Computed values

- Sr-doped polar orthorhombic Hf₀.₂₅Zr₀.₇₅O₂ (Pca2₁) with Sr on 3.12% of cation sites and charge-compensating vacancies on 1.56% of O sites, stress-free, one quasi-random Zr24Hf7SrO63 cell: GGA-PBEsol (remark: not checked against measurements) calculated VBM–CBM gap (counting any defect levels) 3.53 eV
- gas-phase reaction CH3CH2OH + cyclo[OSiH2OSiH2] → CH3CH2OSiH2OSiH2OH, second reactant: a molecular model of a siloxane ring of two Si; surface modeled: silica: PBE0-D3(BJ)//ωB97X-D3(BJ) (remark: not checked against measurements) singlet TS enthalpy relative to isolated reactants (T = 298 K) 15.8 kJ/mol
- cubic Ta in Im3̄m, in uniaxial strain normal to (110), lateral lattice held: r²SCAN separation of the neighboring tantalum atoms pulled apart most under tensile loading to 0% strain 2.860 Å, separation of the neighboring tantalum atoms pulled apart most under tensile loading to 1.2% strain 2.883 Å, separation of the neighboring tantalum atoms pulled apart most under tensile loading to 3% strain 2.918 Å, separation of the neighboring tantalum atoms pulled apart most under tensile loading to 6% strain 2.976 Å
- the reaction 5/4 Mo3Si(s) + SiH4(g) → 3/4 Mo5Si3(s) + 2 H2(g): r2SCAN+rVV10//rev-vdW-DF2 (remark: not checked against measurements) E_elec(products) − E_elec(reactants) -0.94 eV, reaction Gibbs energy at 200 °C with all gaseous species at partial pressures of 1 bar -1.47 eV, reaction Gibbs energy at 300 °C with all gaseous species at partial pressures of 1 bar -1.57 eV, reaction Gibbs energy at 400 °C with all gaseous species at partial pressures of 1 bar -1.67 eV
- intact O₂ molecule in the interstitial space of amorphous In–Ga–Zn oxide (In/Ga/Zn = 5/1/6), charge -1, as a superoxide ion, with O bonded to Zn at 2.01 Å, and O bonded to In at 2.34 Å: r²SCAN (remark: a learned potential made the glass) O–O bond distance 1.324 Å, highest harmonic frequency from a partial Hessian of the defect atoms only 1175 1/cm, mean q_Bader of that O -0.42 e
- one Sb atom on free-standing graphene with a divacancy whose 4 rim atoms are replaced by O: rev-vdW-DF2 on r2SCAN+rVV10 geometries (remark: the same calculation in r2SCAN+rVV10 missed its lab check) binding energy at the most stable site, relative to the free atom (positive = bound) 0.19 eV, energy of the transition state for crossing the sheet, with the free atom as zero 1.26 eV, energy of the most strongly bound site measured from the adatom state on the pristine sheet -0.01 eV, transition-state energy for passing through the sheet, relative to an adatom on the pristine sheet 1.44 eV
- amorphous form of Ga₂O₃, O atom (bonded to 3 Ga; 3.29 Å from the defect) at interstitial H (charge +1; as a hydroxyl; nearest metals Ga at 2.5 Å, Ga at 2.6 Å, Ga at 2.6 Å, Ga at 3.2 Å and Ga at 3.3 Å): LAK on r2SCAN geometries (remark: such values missed their lab check; a learned potential made the glass; the sign means little, as η is near 1) C_Q(¹⁷O) 4.31 MHz
- cubic Cu in Fm3̄m, substitutional In-Pd pair (both on Cu sites), 108-site supercell, 4.41 Å apart, on lattice sites 4.37 Å apart, sharing 2 host neighbours: RPBE on rescaled r2SCAN geometries (remark: the same calculation in r2SCAN missed its lab check on indium's pairs in Cu and Ag) binding energy (positive for attraction) 0.021 eV
- single Ti adatom on a clean WC(0001) slab terminated by W, unreacted with the surface: r2SCAN+rVV10 (remark: this method missed its lab check) E_b = E_slab + E_atom − E_slab+atom 4.69 eV
- [Co(CH₃S)(H₂O)₅]⁺ in aqueous solution, octahedral, quartet, ligand bound by 1 thiol S; ligand, in any protonation state: methanethiolate: ωB97M-V/SMD//B3LYP-D4 with no outer waters IAO-derived charge on the cobalt atom 1.32 e, intrinsic atomic orbital charge on the methanethiolate ligand -0.69 e, mean q_IAO per H₂O ligand 0.07 e, IAO charge on the most positive H 0.430 e, spin population ρ_s(Co) 2.75
- the reaction Ru(C6H6)(chd)* → Ru(cyclo[CCHCHCHCHCH])(chd)* + H* on Ru(0001) precovered with 5.0 O per nm², 1.59 nm² cell, chd: 1,3-cyclohexadiene: RPBE//rev-vdW-DF2 (remark: the reactant is unbound in this method, so this means little) reaction barrier measured from the adsorbed reactant 0.44 eV
- monoclinic HfO₂(1̄11) fluorinated to 18.3 F atoms/nm², surface Hf atom (bonded to 3 O and 4 F, and to Cl of the adsorbate; 1.8 Å below the adsorbate-free surface's top heavy atom) beside intact adsorbed HfCl4, coverage 0.76 per nm²: r2SCAN on r2SCAN+rVV10 geometries (remark: the surface is metastable, as it has a lower form; partly dissociated, with a bond stretched by over 18%; a bond of the surface opens; less sure, as electrons probably drifted into a level that the hole pulls down) final-state Bader charge of Hf, including the core-hole charge 2.83 e